DFT results

r²SCAN+rVV10 run on MgCdO2 (P4mm), keeping the MgGeO2 lattice finished: calculated band gap = 0.00 eV
DFT-PBEsol run on PbCdSe2 (P3m1) (remark: without LO-TO splitting) finished: highest phonon wavenumber at q = 0 (without LO–TO splitting) = 180 cm^-1
DFT-PBEsol run on CoPt2Ni3Si6 (P4mm), (001) biaxial strain, ε = -0.5% finished: lattice parameter a = 3.212 Å, length of lattice vector c = 14.33 Å, crystallographic density D_x = 8.916 g/cm³, average distance from each atom to its closest neighbor = 2.329 Å, distance from silicon to the closest atom in its first coordination shell = 2.238 Å, largest Si–ligand distance in the first coordination shell = 2.802 Å
rigid-ion Morse (force field) run on rutile TiO2 (remark: without LO-TO splitting) finished: highest phonon wavenumber at q = 0 (without LO–TO splitting) = 882 cm^-1 [experiment: highest zone-centre phonon 24.78 THz (rutile, B2g mode, Raman scattering)]
MACE-MPA-0 (machine-learned potential) run on HfTiGe2 (Pmma) finished: lowest zone-centre optic mode frequency (negative when imaginary) = 28.25 cm^-1
DFT (LDA) run on HgP4 (P21/c) finished: polycrystalline transverse sound velocity = 2.077 km/s, elastic Debye temperature θ_D = 253.9 K
DFT-PBEsol run on antiperovskite MgCCo3 finished: density of states within about 0.2 eV of the Fermi energy = 0.694 states/eV per atom, spin polarisation in the vicinity of the Fermi level = -52.26 %, highest spin magnetic moment among all atomic sites = 0.371 μ_B, ħω_p (directional average) = 2.853 eV, direction-averaged ρλ = 15.64 10⁻¹⁶ Ω m²
DFT-PBE run on Ba2TiRuO6 (Fm-3m) finished: atomic volume = 13.1 Å³/atom